Computed values

Formula	Symmetry	System	Theory	Result
Mo₅TaV₂	I4/mmm	with the lattice vectors of TaNb₂Mo₅	HSE06	near-Fermi-level density of states (DOS, window half-width ≈ 0.2 eV) 0.498 states/eV per atom
Mg₂O₃Zn	P4/nmm	uniaxial [100] strain of +1.5%	PET-OMat-S (machine-learned potential)	orientation-averaged phonon thermal conductivity at 300 K 8.173 W m⁻¹ K⁻¹; lattice thermal conductivity κ⊥ (normal to c) at 300 K 8.983 W m⁻¹ K⁻¹; c-axis lattice thermal conductivity at 300 K 6.552 W m⁻¹ K⁻¹; mean κ_lat of the monoisotopic crystal at T = 300 K 8.322 W m⁻¹ K⁻¹